{"compound": "monoclinic TiCu2Te3", "space_group": "C2/m, #12", "method": "r²SCAN", "visible light transmission (VLT) at 200 nm film thickness [%]": 0.00, "−Re(ε)/Im(ε) at a wavelength of 555 nm": 0.00, "R(555 nm) [%]": 41, "reflectance contrast between polarisations at 555 nm [points]": 3}
{"compound": "monoclinic GaCo4Fe", "space_group": "C2/m, #12", "method": "r²SCAN", "maximum magnetic moment on an individual atom [μB]": 3.01, "magnetic polarization J [T]": 1.68, "absolute value of the spin polarization at EF [%]": 57, "ferromagnetic stabilization energy relative to the lowest competing magnetic order [meV per magnetic atom]": 51}
{"compound": "cubic Cr4GaCuTe8", "space_group": "F-43m, #216", "method": "r²SCAN", "remark": "without scattering by electrons or spins; metallic, and in good metals electrons carry most of the heat; the lattice part leaves out scattering by electrons, so may be too high", "r2SCAN-BTE κl ∥ a at 300 K [W/(m·K)]": 8.22, "r2SCAN lattice thermal conductivity κL in the b direction at 300 K from the phonon Boltzmann equation [W/(m·K)]": 8.22, "c-axis lattice thermal conductivity at 300 K from the Boltzmann transport equation with r2SCAN [W/(m·K)]": 8.22, "average LTC at 300 K excluding isotope scattering, from r2SCAN Boltzmann transport calculations [W/(m·K)]": 8.41, "max. principal κL (300 K, BTE, r2SCAN) [W/(m·K)]": 8.22}
{"compound": "cubic SnCa6O8", "space_group": "Fm-3m, #225", "method": "full matrix elements in PBEsol, on HSE06's bands", "electron mobility μe (full matrix elements) [cm²/Vs]": 120}
{"compound": "tetragonal Sn2Hg2Ba", "space_group": "P4/nmm, #129", "system": "(100) surface", "method": "r²SCAN", "surface energy σ [J m⁻²]": 0.50}
{"compound": "monoclinic Cu2Ba4O7", "space_group": "P21/c, #14", "method": "Boltzmann equation in r²SCAN+U", "wave-like tunneling fraction of the lattice thermal conductivity at 300 K from the Boltzmann transport equation with r2SCAN+U [%]": 6.54, "κL,max/κL,min at 300 K from the r²SCAN+U phonon BTE": 1.03, "minimum over directions of the lattice thermal conductivity κl at 300 K from Boltzmann transport using r2SCAN with a Hubbard U correction [W/(m·K)]": 3.82, "mean fractional linewidth ⟨Γ/ω⟩ at T = 300 K from the r2SCAN+U phonon Boltzmann equation [%]": 2.78, "average lattice thermal conductivity at 300 K from the Boltzmann transport equation with r2SCAN+U [W/(m·K)]": 3.88}
{"compound": "CaZnTeS", "space_group": "R3m", "method": "HSE06", "computed lowest direct bandgap [eV]": 2.58, "computed E_gap with SO coupling [eV]": 2.29}
{"compound": "tetragonal lithium indium oxide (LiInO2)", "space_group": "I41/amd, #141", "method": "HSE06+D3", "total magnetic moment per atom [μ_B/atom]": 0.00}
{"compound": "trigonal Tb2CF2", "space_group": "P-3m1, #164", "method": "r²SCAN+D4", "E_form [eV/atom]": -2.74}
{"compound": "TaWMo", "space_group": "Fmm2", "method": "r²SCAN", "bulk modulus [GPa]": 264}
{"compound": "rhombohedral Sc2CI2", "space_group": "R-3m, #166", "system": "(01-18) surface", "method": "r²SCAN+rVV10", "surface energy σ [J m⁻²]": 0.28}
{"compound": "AlSb", "space_group": "F-43m", "method": "r²SCAN+rVV10, quasi-harmonic to first order", "axial thermal expansivity (1/c)(dc/dT) at 300 K from the r2SCAN meta-GGA [10⁻⁶/K]": 4.3, "observed": "linear thermal expansion coefficient = 4 10⁻⁶/K (zincblende, 300 K)"}
{"compound": "tetragonal Co5Fe4", "space_group": "I4/mmm, #139", "method": "phonons alone in PBEsol, with the spins held in order, at 300 K", "phonon-limited electron MFP at 300 K [nm]": 55.7, "phonon-limited electrical resistivity at 300 K [μΩ-cm]": 2.66}
{"compound": "tetragonal rubidium pentafluoroaluminate (Rb2AlF5)", "space_group": "P4/mmm, #123", "system": "(211) surface", "method": "r²SCAN", "surface energy σ [J m⁻²]": 0.36}
{"compound": "trigonal VMg2O3", "space_group": "P-3m1, #164", "method": "HSE06", "remark": "without scattering by spins", "lattice thermal conductivity along the a axis at 300 K from the Boltzmann transport equation with HSE06 [W/(m·K)]": 32.11, "lattice thermal conductivity κb at 300 K from HSE06 BTE calculations [W/(m·K)]": 32.11, "lattice thermal cond. κ_latt ∥ c (T = 300 K, HSE06, Boltzmann eq.) [W/(m·K)]": 23.77, "average isotopically pure lattice thermal conductivity at 300 K (BTE, HSE06) [W/(m·K)]": 31.34, "BTE-calculated κ_latt in the direction of easiest heat flow at 300 K (DFT-HSE06) [W/(m·K)]": 32.11}
{"compound": "orthorhombic MoUO5", "space_group": "Pcca, #54", "method": "r²SCAN+U", "maximum magnetic moment on an individual atom [μB]": 0.89, "magnetic polarization J [T]": 0.00, "ferromagnetic stabilization energy relative to the lowest competing magnetic order [meV per magnetic atom]": -6}